DFT results

SrCu<sub>2</sub>(BO<sub>3</sub>)<sub>2</sub> (SCBO) [I-42m, #121] was studied in r2SCAN+U, where its ΔE<sub>f</sub> equals -2.19 eV/atom.
Cs2PaI5Cl [I4mm] was studied in r2SCAN+rVV10, where its largest spin magnetic moment in an atom-centered sphere equals 0.94 μB.
ScMoO4 [Pbcn] was studied in r2SCAN+U, where its n-type DOS effective mass equals 2.0 m_0, its CB effective density of states at 300 K equals 7.2e+19 per cm³, its spacing of the two lowest conduction bands in the spin channel of the CBM equals 0.06 eV, its m<sub>h</sub>* equals 3.1 m_0, its density of states effective mass of holes equals 5.9 m_0 and its effective density of states for holes at T = 300 K equals 3.6e+20 per cm³.
Zr<sub>2</sub>CoNi [P2<sub>1</sub>/m, #11] was studied in r2SCAN meta-GGA, where its largest spin magnetic moment in an atom-centered sphere equals 0.85 μB.
C<sub>18</sub>H<sub>10</sub>FeN<sub>4</sub> [P-1, #2] was studied in r2SCAN+rVV10, where its effective mass m<sub>n</sub>* for electrons 20° away from the c axis equals 17 m_0 and its electron effective mass along a direction 12° from [1−10] equals 26 m_0.
Within r2SCAN meta-GGA, PrPdGa [Pnma, #62] is found to have a L* of 77, a redness (a*) of 5, a b* coordinate in CIELAB colour space of 8 and a C* (CIELAB color) of 10.
K2Yb2BiP [P4mm] was studied in r2SCAN+rVV10, where its electron effective mass in the ab plane equals 0.95 m_0 and its effective electron mass in the c direction equals 0.68 m_0.
Sr<sub>4</sub>Al<sub>6</sub>CrO<sub>16</sub> [I-4m2, #119] was studied in r2SCAN meta-GGA, where its density equals 3.23 g/cm³.
Th<sub>2</sub>N<sub>2</sub>Se [P-3m1, #164] was studied in HSE06 hybrid DFT, where its theoretical E<sub>g</sub> equals 2.34 eV.
Zr<sub>6</sub>AgZn<sub>5</sub> [Immm, #71] was studied in r2SCAN meta-GGA, where its L* equals 79, its redness (a*) equals -1, its b* coordinate in CIELAB colour space equals 3 and its C* (CIELAB color) equals 3.
PdSn<sub>4</sub> [P4/nbm, #125] was studied in r2SCAN meta-GGA, where its elastic constant C<sub>11</sub> equals 104 GPa, its elastic constant C<sub>12</sub> equals 53.2 GPa, its elastic constant C<sub>13</sub> equals 41.0 GPa, its elastic constant C<sub>33</sub> equals 86.4 GPa, its elastic constant C<sub>44</sub> equals 19.7 GPa and its elastic constant C<sub>66</sub> equals 14.1 GPa.
Within r2SCAN+rVV10, CsNbBr<sub>6</sub> (cesium hexabromoniobate(V)) [C2/c, #15] is found to have an energy separation between the two highest valence bands of 0.00 eV.
Within r2SCAN+U, MgCrV(PO<sub>4</sub>)<sub>2</sub>F<sub>2</sub> [P-1, #2] is found to have a ΔE<sub>f</sub> of -2.75 eV/atom.
Within r2SCAN meta-GGA, LaZn2Ga2 [I4/mmm] is found to have a B<sub>0</sub> of 80 GPa.
Cs<sub>4</sub>SnS<sub>4</sub> [P4<sub>2</sub>/nmc, #137] was studied in r2SCAN+rVV10, where its V<sub>zz</sub> at the Cs nucleus equals -5.89 ×10²¹ V/m², its Cs-site field-gradient asymmetry parameter equals 0.75, its Cs quadrupolar coupling magnitude equals 0.488 MHz, its highest ν<sub>NQR</sub>(Cs) equals 0.098 MHz, its V<sub>zz</sub> at the Sn nucleus equals 0.96 ×10²¹ V/m² and its Sn-site field-gradient asymmetry parameter equals 0.00.
Within r2SCAN+U, NiMoO<sub>4</sub> (nickel molybdate) [P2<sub>1</sub>/c, #14] is found to have an elastic constant C<sub>11</sub> of 117 GPa, an elastic constant C<sub>12</sub> of 62.8 GPa, an elastic constant C<sub>13</sub> of 56.5 GPa, an elastic constant C<sub>22</sub> of 157 GPa, an elastic constant C<sub>23</sub> of 59.1 GPa and an elastic constant C<sub>33</sub> of 195 GPa.
Within r2SCAN shifted to the HSE06 gap, Sr<sub>2</sub>LaNbO<sub>6</sub> [C2/m, #12] is found to have an E<sub>onset</sub> (direct absorption, α = 1/μm) of 5.06 eV, a theoretical onset energy in excess of the band gap E<sub>g</sub> of 0.39 eV, an E<sub>onset</sub> (direct absorption, α = 10/μm) of 5.32 eV, a direct absorption coefficient at 589 nm of 0.00 per μm and an ideal solar conversion efficiency of a 0.5 micron thick PV cell without phonon-assisted absorption of 0.0 %.
Within r2SCAN+rVV10, BiSbF8 [P21/m] is found to have an in-plane m<sub>e</sub>* of 0.75 m_0, an n-type DOS effective mass of 0.89 m_0, a CB effective density of states at 300 K of 2.1e+19 per cm³, a spacing of the two lowest CBs of 0.67 eV, a m<sub>h</sub>* of 5.5 m_0 and an intralayer hole effective mass of 3.8 m_0.
Within r2SCAN meta-GGA, NiAuSn6 [R-3] is found to have a reflectivity (450 nm) of 78 %, a reflectivity (550 nm) of 78 %, a reflectivity (633 nm) of 82 % and a reflectivity (650 nm) of 82 %.
Within r2SCAN meta-GGA, Co<sub>2</sub>ZnC [R3m, #160] is found to have a Co 3d PDOS per atom integrated over occupied states of 7.8, a band center ε_3d − E<sub>F</sub> of occupied Co states of -1.92 eV, a Zn 3d PDOS per atom integrated over occupied states of 10, a band center ε_3d − E<sub>F</sub> of occupied Zn states of -7.29 eV, a C 2p PDOS per atom integrated over occupied states of 3.4 and a band center ε_2p − E<sub>F</sub> of occupied C states of -5.73 eV.
KLi<sub>2</sub>AgI<sub>4</sub> [I-42m, #121] was studied in r2SCAN+rVV10 shifted to the HSE06 gap, where its E<sub>onset</sub> (direct absorption, α = 1/μm) equals 4.31 eV, its theoretical onset energy in excess of the band gap E<sub>g</sub> equals 0.12 eV, its E<sub>onset</sub> (direct absorption, α = 10/μm) equals 4.97 eV, its direct absorption coefficient at 589 nm equals 0.00 per μm and its ideal solar conversion efficiency of a 0.5 micron thick PV cell without phonon-assisted absorption equals 0.0 %.
Within r2SCAN meta-GGA, CuAsO4 [I-4] is found to have a non-SOC r2SCAN band gap of 1.00 eV.
Fe<sub>2</sub>Pd<sub>6</sub>Ga [Fmmm, #69] was studied in r2SCAN meta-GGA, where its Fe 3d PDOS per atom integrated over occupied states equals 6.4, its band center ε_3d − E<sub>F</sub> of occupied Fe states equals -3.95 eV, its Pd 4d PDOS per atom integrated over occupied states equals 9.3, its band center ε_4d − E<sub>F</sub> of occupied Pd states equals -3.10 eV, its Ga 4s PDOS per atom integrated over occupied states equals 1.2 and its band center ε_4s − E<sub>F</sub> of occupied Ga states equals -7.42 eV.
Ca12Cu6In [Im-3] was studied in r2SCAN meta-GGA, where its mean atomic volume equals 28.6 A^3/atom.